Computed values

When a rutile cell of 16 TiO2 formula units with substitution of 1 Bi for Ti and 1 F for O (most stable configuration found, cell and ions fully relaxed, P1 symmetry, ideal rutile axes (a ≤ b)) is calculated with DFT-PBEsol (remark: the same calculation in PBEsol on the r2SCAN+rVV10 structure missed its lab check; the rutile cell can't hold a distortion that may lower it), the optical dielectric constant ε_opt (E ∥ a) is 6.82, the ε∞ along b is 6.80 and the high-frequency dielectric constant along c is 8.28. We ran DD-r2SCAN on the Cl–vacancy pair moving on the O sublattice in θ-Al2O3 (space group C2/m, No. 12) (path: the lowest for long-range travel along one line, charge +1) (remark: a rival form or path lies close; not checked against measurements) and found that its migration volume ΔVm = ∂Em/∂P is 1.4 Å³, its ∂Em/∂ε_biax in the (001) plane, tensile strain positive is 1 meV/% and its slope of the hopping barrier versus tensile strain for uniaxial loading along [100] is 139 meV/%. When the band of the symmetric N-H stretch of weakly hydrogen-bonded NH2 bonded to Si (3 modes per cell) at the reacting site before the step N-H* + SiPh(OMe)3 → N-SiPh(OMe)2* + MeOH on β-Si3N4(0001) with 6.0 NH2 and 6.0 NH per nm² (1.5 nm² cell) is calculated with r2SCAN+rVV10 (remark: such values missed their lab check in r2SCAN+rVV10; rough for a hydrogen-bonded group), the anharmonic vibrational frequency in the Morse approximation is 3339 1/cm. We ran RPBE on r2SCAN geometries on vanadium diffusing by the vacancy mechanism in tetragonal MoSi2 (space group I4/mmm, No. 139) (substitutional on the Mo site, paired with V_Mo) (remark: not checked against measurements; an upper bound; activation energies built on it missed their lab check) and found that its barrier to migration parallel to the (001) plane is 5.82 eV, its upper limit on the migration energy for diffusion in all three dimensions is 7.97 eV and its energy of the highest solute–vacancy exchange transition state above the lowest-energy solute–vacancy pair is 5.24 eV.